First-principles data

* FeRh3 (Cmmm): r²SCAN majority-minus-minority spin polarisation of the current 0.0 %, lowest Drude plasma frequency in any crystal direction 5.17 eV, free-carrier plasma frequency along the direction where it is highest 7.24 eV, resistivity–MFP product 6.7 10⁻¹⁶ Ω m², ρ × λ (best axis) 5.0 10⁻¹⁶ Ω m², resistivity–mean free path product along the least favorable axis 8.8 10⁻¹⁶ Ω m²
* Bi2Te3-type In2Te3: r²SCAN majority-minus-minority spin polarisation of the current 0.0 %, lowest Drude plasma frequency in any crystal direction 2.46 eV, free-carrier plasma frequency along the direction where it is highest 3.35 eV, resistivity–MFP product 44.1 10⁻¹⁶ Ω m², ρ × λ (best axis) 30.0 10⁻¹⁶ Ω m², resistivity–mean free path product along the least favorable axis 57.7 10⁻¹⁶ Ω m²
* Ga3Re (P4_2/mnm): r²SCAN majority-minus-minority spin polarisation of the current 0.0 %, lowest Drude plasma frequency in any crystal direction 1.92 eV, free-carrier plasma frequency along the direction where it is highest 1.94 eV, resistivity–MFP product 31.6 10⁻¹⁶ Ω m², ρ × λ (best axis) 30.5 10⁻¹⁶ Ω m², resistivity–mean free path product along the least favorable axis 32.1 10⁻¹⁶ Ω m²
* Ga8Tc3Th3 (Immm): r²SCAN majority-minus-minority spin polarisation of the current 0.0 %, lowest Drude plasma frequency in any crystal direction 2.20 eV, free-carrier plasma frequency along the direction where it is highest 2.39 eV, resistivity–MFP product 28.2 10⁻¹⁶ Ω m², ρ × λ (best axis) 25.3 10⁻¹⁶ Ω m², resistivity–mean free path product along the least favorable axis 30.8 10⁻¹⁶ Ω m²
* As2Ru3Sc3Si (P-62m): r²SCAN majority-minus-minority spin polarisation of the current 0.0 %
* antiperovskite Fe4N: GGA-PBE majority-minus-minority spin polarisation of the current 37 %, ω_p↑² − ω_p↓² (↑ majority spin, ↓ minority spin) 5.2 eV²
* Pd2Te (Cmcm): r²SCAN majority-minus-minority spin polarisation of the current 0.0 %, lowest Drude plasma frequency in any crystal direction 3.65 eV, free-carrier plasma frequency along the direction where it is highest 4.86 eV, resistivity–MFP product 14.4 10⁻¹⁶ Ω m², ρ × λ (best axis) 10.6 10⁻¹⁶ Ω m², resistivity–mean free path product along the least favorable axis 18.0 10⁻¹⁶ Ω m²
* δ-TaN (Fm-3m): r²SCAN majority-minus-minority spin polarisation of the current 0.0 %
* YIrC (P42/mmc): r²SCAN+rVV10 majority-minus-minority spin polarisation of the current 0.0 %, r.m.s. velocity on the Fermi surface 6.09 10⁵ m/s, lowest Drude plasma frequency in any crystal direction 3.04 eV, resistivity–MFP product 13.8 10⁻¹⁶ Ω m², ρ × λ (best axis) 11.6 10⁻¹⁶ Ω m², resistivity–mean free path product along the least favorable axis 22.3 10⁻¹⁶ Ω m²
* Nb3AsTe3 (P63/m): r²SCAN+rVV10 majority-minus-minority spin polarisation of the current 0.0 %, r.m.s. velocity on the Fermi surface 2.84 10⁵ m/s, lowest Drude plasma frequency in any crystal direction 1.32 eV, resistivity–MFP product 52.3 10⁻¹⁶ Ω m², ρ × λ (best axis) 30.1 10⁻¹⁶ Ω m², resistivity–mean free path product along the least favorable axis 82.8 10⁻¹⁶ Ω m²
* half-Heusler MgNiSb (F-43m): r²SCAN majority-minus-minority spin polarisation of the current 0.0 %
* ScZr (Pmma): r²SCAN+rVV10 majority-minus-minority spin polarisation of the current 0.0 %, r.m.s. velocity on the Fermi surface 2.60 10⁵ m/s, lowest Drude plasma frequency in any crystal direction 2.85 eV, resistivity–MFP product 14.0 10⁻¹⁶ Ω m², ρ × λ (best axis) 10.2 10⁻¹⁶ Ω m², resistivity–mean free path product along the least favorable axis 20.6 10⁻¹⁶ Ω m²